Simulation summary

- fluorite CaF2, bismuth incorporated on the calcium sublattice: r2SCAN with HSE06 band edges (remark: a further charge may be stable; the carriers may be the host's own; a charge may not be stable) highest stable charge state 3 e
- stibnite Sb2S3 in Pnma, Er on Sb's site, on the 4c site with 5 S neighbours at a mean 2.70 Å: DD-RSH-CAM (remark: a lower state may be missing; a further charge may be stable) highest stable charge state 2 e, lowest stable charge state -2 e
- tetragonal Al2SbAs in P-4m2, no. 115, palladium incorporated on the aluminum sublattice, atomically ordered alloy: r2SCAN+rVV10 with HSE06 band edges highest stable charge state 1 e, lowest stable charge state -1 e
- Mg3CdTe4 in P-43m, Ru on Mg's site, an ordered alloy: r2SCAN+rVV10 with HSE06 band edges highest stable charge state 2 e, lowest stable charge state -1 e
- InAlP2 in P-4m2, interstitial As: DD-RSH-CAM (remark: a lower state may be missing; a charge may not be stable; a further charge may be stable; this method missed its lab check) highest stable charge state 3 e
- rhombohedral InSe, gold interstitial: DD-RSH-CAM (remark: a lower state may be missing; a further charge may be stable; this method missed its lab check) highest stable charge state 1 e, lowest stable charge state -1 e
- cubic Al4Sb3As in P-43m, no. 215, lithium interstitial, atomically ordered alloy: DD-RSH-CAM (remark: a lower state may be missing; this method missed its lab check) highest stable charge state 1 e, lowest stable charge state 0.00 e
- ferroelectric LiNbO3, selenium incorporated on the oxygen sublattice: HSE06 (remark: a further charge may be stable) highest stable charge state 4 e, lowest stable charge state 0.00 e
- rutile MgF2 in P4_2/mnm, no. 136, beryllium incorporated on the magnesium sublattice: DD-RSH-CAM highest stable charge state 1 e, lowest stable charge state 0.00 e
- cubic Zn4SeS3 in P-43m, no. 215, cobalt interstitial, atomically ordered alloy: HSE06 (remark: a lower state may be missing; a further charge may be stable; this method missed its lab check) highest stable charge state 2 e, lowest stable charge state 0.00 e
- cubic ZnTe in F-43m, no. 216, scandium incorporated on the zinc sublattice: DD-RSH-CAM (remark: this method missed its lab check) highest stable charge state 1 e, lowest stable charge state -1 e
- HfSiO4 in I41/amd, vanadium (V, which isn't a vacancy) on Si's site: DD-RSH-CAM (remark: this method missed its lab check) highest stable charge state 1 e